DFT results

Pt5SSe8Te (P3m1), neutral S_Pt defect (site 1 of 5), vs. pure elements, 45 atoms/cell
functional: optB88-vdW
remark: doubtful: it includes the strain energy of another functional's geometry
energy of formation: 1.56 eV

YSc4InN6 (Pm)
functional: HSE06
computed max. energy gap near EF: 1.560 eV
computed electronic gap between occupied and empty levels: 1.560 eV